Calculated properties

According to r2SCAN, a substitutional Zr impurity at the Ti site in TiMoGe4 [C2/m, #12] (substituted fraction x = 1/6) has a substitution energy of -0.1 eV.
At the rev-vdW-DF2 level, Bi substituting for Pt in 1T-PtSe2 [P-3m1] (1 in 9) (remark: doubtful: it relaxed to a cell whose proportions differ from the given one's by over 8%) shows a substitution energy of 1.3 eV.